Calculated properties

According to r²SCAN, BaRhAgSn2 in I-4m2 has a nearest neighbours (Ag–Sn) of 2.70 Å, a nearest neighbours (Rh–Sn) of 2.70 Å and a nearest neighbours (Ba–Rh) of 3.69 Å.

At the r²SCAN level, RbPd₂S₃ in #166 shows a nearest neighbours (Pd–S) of 2.35 Å and a nearest neighbours (Rb–S) of 3.43 Å.

At the r²SCAN level, Tl₂Ni₃Se₄ in #69 shows a nearest neighbours (Ni–Se) of 2.32 Å and a nearest neighbours (Tl–Se) of 3.49 Å.

At the r²SCAN level, Ti₂Ta₂Ir in #139 shows a nearest neighbours (Ti–Ir) of 2.72 Å and a nearest neighbours (Ti–Ta) of 2.81 Å.

At the r²SCAN level, CeIr₃ in #166 shows a nearest neighbours (Ir–Ir) of 2.64 Å and a nearest neighbours (Ce–Ir) of 3.03 Å.

At the r²SCAN level, PtAsSe in #198 shows a nearest neighbours (As–Se) of 2.47 Å and a nearest neighbours (Pt–As) of 2.51 Å.

At the r²SCAN+U level, TiTaO₄ in #14 shows a nearest neighbours (Ta–O) of 1.97 Å and a nearest neighbours (Ti–O) of 2.00 Å.

According to r²SCAN+rVV10, C₆H₈ClCuN₂ in #15 has a nearest neighbours (H–C) of 1.08 Å, a nearest neighbours (N–C) of 1.35 Å, a nearest neighbours (N–Cu) of 1.93 Å and a nearest neighbours (Cu–Cl) of 2.36 Å.